DFT results

Within harmonic transition-state theory on RPBE//rev-vdW-DF2, the reaction Me-amd* → CH3NC(CH2)NCH3* + H* on Ru(10-11) (Me-amd: N,N'-dimethylacetamidinate) is found to have a base-10 logarithm of the forward reaction rate constant in s⁻¹ at 200 °C of 5.6, a base-10 logarithm of the forward reaction rate constant in s⁻¹ at 300 °C of 6.9, a base-10 logarithm of the forward reaction rate constant in s⁻¹ at 400 °C of 7.8 and a log10 of the reverse reaction rate per site in s⁻¹ at unit coverages and 300 °C of 6.2. Within harmonic transition-state theory on RPBE//rev-vdW-DF2, the reaction ZnBr* → Zn* + Br* on Mo(110) is found to have a base-10 logarithm of the forward reaction rate constant in s⁻¹ at 200 °C of 12.0, a base-10 logarithm of the forward reaction rate constant in s⁻¹ at 300 °C of 12.0, a base-10 logarithm of the forward reaction rate constant in s⁻¹ at 400 °C of 12.1 and a log10 of the reverse reaction rate per site in s⁻¹ at unit coverages and 300 °C of 7.8. *RhCl(CO)2 + *H → *Rh(CO)2 + *HCl on Rh(211) was studied in harmonic transition-state theory on rev-vdW-DF2 (remark: this method missed its lab check on barriers; probably too high; no saddle, and the path may rise further; a reactant or product has no intact minimum), where its log10 of the forward rate constant in site⁻¹ s⁻¹ at 200 °C and unit coverages equals -6.7, its log10 of the forward rate constant in site⁻¹ s⁻¹ at 300 °C and unit coverages equals -3.0 and its log10 of the forward rate constant in site⁻¹ s⁻¹ at 400 °C and unit coverages equals -0.4.